Computed values

When ThNi2Si2 (I4/mmm, #139) is calculated with DFT-HSE06, the theoretical band gap is 0.00 eV. When VHBrCl6 (P1, #1) is calculated with DFT-HSE06, the theoretical band gap is 2.30 eV. We ran DFT-r2SCAN on SrTiPt2Al (I-4m2, #119) and found that its theoretical band gap is 0.00 eV. We ran DFT-HSE06 on Cs2ReO2S2 (C2/c, #15) and found that its theoretical band gap is 1.69 eV. We ran DFT-HSE06 on RbTl3U2S6 (C2/m, #12) and found that its theoretical band gap is 1.93 eV. When Ni9InSn2 (P4/mmm, #123) is calculated with DFT-r2SCAN, the theoretical band gap is 0.00 eV. When Rb6Au5Cl (C2/m, #12) is calculated with DFT-r2SCAN, the theoretical band gap is 2.80 eV. We ran DFT-HSE06 on InF (Pnma) and found that its theoretical band gap is 0.00 eV. We ran r2SCAN+rVV10 on Pd5RhSe12 (C2/m, #12) and found that its theoretical band gap is 0.00 eV. We ran DFT-HSE06 on RbSc3O5 (Pnma, #62) and found that its theoretical band gap is 5.62 eV. We ran DFT-HSE06 on C24H28Ni2 (P-1) and found that its theoretical band gap is 2.23 eV. We ran DFT-HSE06 on NaTl2PuI6 (R3) and found that its theoretical band gap is 2.74 eV. We ran r2SCAN+U on Sr2PuO4 (Pbam, #55) and found that its theoretical band gap is 2.05 eV. When Ba10NiTi8NbO30 (I4/mmm, #139) is calculated with r2SCAN+U, the theoretical band gap is 0.00 eV. When C32H28N6NiO4 (P-1, #2) is calculated with DFT-HSE06, the theoretical band gap is 3.99 eV. When CaRu2O6 (P-31m, #162) is calculated with GW (G0W0@r2SCAN), the theoretical band gap is 1.53 eV. When Pb3Cu3(PO4)4 (C2/c) is calculated with DFT-HSE06, the theoretical band gap is 3.62 eV. When BaCe2ZnN4 (Cmcm) is calculated with DFT-HSE06, the theoretical band gap is 2.19 eV. When C16H16O4S (P-1, #2) is calculated with DFT-HSE06, the theoretical band gap is 2.85 eV. When LaAsSe (Cmce, #64) is calculated with DFT-HSE06, the theoretical band gap is 0.00 eV. We ran DFT-r2SCAN on Ag3In5 (P63/mcm, #193) and found that its theoretical band gap is 0.00 eV. When Ba3SrTa2O9 (P63/mmc, #194) is calculated with DFT-HSE06, the theoretical band gap is 5.49 eV. When Sr2LaTa3O11 (Immm, #71) is calculated with DFT-HSE06, the theoretical band gap is 4.58 eV. We ran DFT-HSE06 on La2S6O21 (P-1, #2) and found that its theoretical band gap is 7.33 eV.